Calculated properties

We ran r2SCAN on a Si vacancy near the SiO₂/Si(111) interface (0.7 Å into the Si from interface 2, at a site bonded to 1 O + 3 Si, Fermi level at the VBM of Si, against Si) (remark: one site in one model; a lower electronic state wasn't relaxed; a nearby site is lower; a lower state of another sort isn't counted; the defect moves or rebonds away from this site; not checked against measurements) and found that its E_form(q = +2) is 4.59 eV.

When near-interface N_O in an a-SiO₂/a-InGaZnO₄ stack (interface 1, depth 1.3 Å into a-InGaZnO₄, CN(Ga) = 1, CN(In) = 2) is calculated with HISS (remark: one site in one model; a metastable level in HSE06; the glass itself may hold the carrier; includes a wider rearrangement of the stack; not converged with the cell's size; an unsure charge correction; the same calculation in HSE06 missed its lab check), the defect level (+4/+3) above E_V of a-InGaZnO₄ is 3.35 eV.

We ran DD-PBE0 on HSE06 geometries on a lanthanum atom occupying an aluminum lattice site paired with a gallium atom occupying an aluminum lattice site in alpha-alumina (charge +1, spin 1/2, about C1 symmetry, nucleus: Al with 6 O at 1.79 to 2.04 Å, 2.0 Å from the atom with the most spin) (remark: the isotropic part lacks core polarization) and found that its ²⁷Al Fermi contact coupling A_iso is -13.2 MHz and its ²⁷Al anisotropic hyperfine constant b (A∥ = a + 2b) is 0.63 MHz.

When the protonolysis reaction Si(OCH₃)₄(g) + HBr(g) → SiBr(OCH₃)₃(g) + CH₃OH(g) is calculated with PW6B95-D3(BJ)//ωB97X-D3(BJ) (remark: the same calculation in ωB97M-V missed its lab check on activation energies), the enthalpic barrier at 298 K from infinitely separated reactants along the singlet reaction path is 62.4 kJ mol⁻¹.

We ran ωB97M-V//ωB97X-D3(BJ) on the gas-phase reaction of the iridium amidinate complex Ir(Me-amd)(CO)₂ with atomic chlorine to form Ir(CH₃NC(CH₂)NCH₃)(CO)₂ and HCl (Me-amd: N,N'-dimethylacetamidinate) and found that its Eckart tunnelling correction κ for the highest-energy TS at 100 °C is 1, its Eckart tunnelling correction κ for the highest-energy TS at 200 °C is 1, its Eckart tunnelling correction κ for the highest-energy TS at 300 °C is 1 and its Eckart tunnelling correction κ for the highest-energy TS at 400 °C is 1.

We ran PBE0-D3(BJ)/SMD//B3LYP-D4 on Ge–Si oxidation by H₂O₂(aq) in SiGe modeled as the GeH₂(SiH₃)-SiH₃ cluster (4 additional explicit water molecules, 1 M etchant, stepwise oxidation) (remark: this method missed its lab check; ωB97M-V's barriers for Ge and SiGe are far above those from measured etch rates) and found that its effective activation Gibbs energy at 25 °C (maximum rise above the lowest preceding minimum, reactants included) is 107.2 kJ mol⁻¹ and its log10 of the Eyring rate constant per bond (s⁻¹) at 25 °C and 1 M etchant is -6.0.

We ran HSE06 on interstitial C near the interface of SiO2 on the polar faces of 4H-SiC (model 3) (5.0 Å into the amorphous SiO2 from interface 2, the C face, (000-1), of 4H-SiC against SiO2, bonded to 1 O + 1 Si at charge +2, bonded to 1 O + 2 Si at charge -2) (remark: one site in one model) and found that its net spin moment of the cell at charge 0 is 0.00 μB, its C–O bond length, the shortest bond of the C atom, in charge state 0 is 1.220 Å and its q_IAO(C), charge state 0 is -0.20 e.

We ran r2SCAN on r2SCAN+rVV10 geometries on an O atom (in CH3O; bonded to C, and to Hf of the surface) of reacted MeOH (split into CH3O (on Hf) and H (on O)) on clean a-HfO₂ slab (adsorbed at a surface density of 0.84 × 10¹⁴ per cm²) (remark: one small patch, and a learned potential made the glass; other products may be lower) and found that its Bader atomic charge q(O) in the electronic ground state is -1.21 e, its O Bader charge (core-hole state, incl. hole charge) is -0.70 e and its core-hole-induced increase in the adsorbate's Bader electron count (overestimates CT) is 0.30.

When an N atom (in H3N2Ni; bonded to H, N and Ni; accepting an H bond from O) of the adsorbed product of the step O-Ni(acac)* + N2H4 → O-Ni(NHNH2)* + Hacac (earlier: Ni(acac)2 binds at O-H and loses acac as Hacac) on α-cristobalite SiO₂(101) surface with 4.9 single silanol groups per nm² (adsorbed at a surface density of 0.61 × 10¹⁴ per cm²) is calculated with PBEsol ΔSCF on r2SCAN+rVV10 geometries (remark: its lab check passed, but had no case like this; the product may have lower forms), the N 1s binding energy (referenced to the vacuum level of the adsorbate-free surface, calibrated to one measured line) is 406.03 eV.

We ran optB88-vdW//rev-vdW-DF2 on adsorbed Ru(acac)3 on RuAl(110) (Al/Ru termination) (acac: acetylacetonate) (remark: the same calculation in rev-vdW-DF2 missed its lab check on binding energies) and found that its harmonic ΔG_ads at 200 °C, 10 Pa is -2.26 eV, its harmonic ΔG_ads at 300 °C, 10 Pa is -1.88 eV and its harmonic ΔG_ads at 400 °C, 10 Pa is -1.50 eV.

When C on Si's site next to a vacancy of Ge in zinc-blende SiGe in F-43m (an ordered alloy, net spin 0 μB at charge 0 and 1 μB at charge -1) is calculated with HSE06 (remark: the same atoms are lower as another defect; the spin is unsure; may be a broken-symmetry spin state; such values missed their lab check), the relaxation energy in charge state 0, from the equilibrium geometry of charge state -1 is 0.21 eV, the mean number of phonons emitted (Huang–Rhys factor) on relaxing in charge state 0 from the charge -1 geometry is 16, the effective phonon frequency ħΩ for charge state 0 in the 0/-1 configuration coordinate diagram is 13 meV, the relaxation energy in charge state -1, from the equilibrium geometry of charge state 0 is 0.34 eV, the mean number of phonons emitted (Huang–Rhys factor) on relaxing in charge state -1 from the charge 0 geometry is 21 and the effective phonon frequency ħΩ for charge state -1 in the 0/-1 configuration coordinate diagram is 16 meV.

When incoming H atom adsorbed on Ru(0001) with 4.9 C₂H₅ per nm² already on the surface (surface cell area 1.02 nm²) is calculated with rev-vdW-DF2 (remark: the layer has a lower arrangement that the search missed; the search may have missed a lower arrangement of the layer), the Bader charge on the adsorbate (net) is -0.26 e, the ΔWF on adsorption is 0.04 eV and the highest-frequency harmonic mode of the adsorbate is 1106 cm^-1.